DFT results

the gas-phase dissociative electron attachment e⁻ + SiHMe3 → SiHMe2⁻ + CH3 by PBE0-D3(BJ)//ωB97X-D3(BJ) (remark: not checked against measurements) => thermochemical threshold energy at 0 K 2.93 eV